| Compound | Symmetry | System | Functional | Ionization energy [eV] |
|---|---|---|---|---|
| GeSi₄Sn | No. 44 | (010) surface, H-capped slab of thickness 8.1 Å | r2SCAN | 4.6 |